Q: What does HSE06 give for Bi on In's site in In3AlAs4 in P-43m (an ordered alloy)?
A: The distance from the Bi atom to its nearest neighbour, As (charge +2) is 2.70 Å, the displacement of the Bi atom from the lattice site (charge +2) is 0.00 Å, the distance from the Bi atom to its nearest neighbour, As (charge 0) is 2.81 Å and the displacement of the Bi atom from the lattice site (charge 0) is 0.02 Å.